Simulation summary

WRu3 (Pm-3m) was studied in PBEsol+DMFT, where its computed band gap equals 0.00 eV.

CaNi2Al (P4/mmm) was studied in r2SCAN+rVV10, where its near-Fermi-level density of states (DOS, window half-width ≈ 0.2 eV) equals 0.541 states/eV per atom.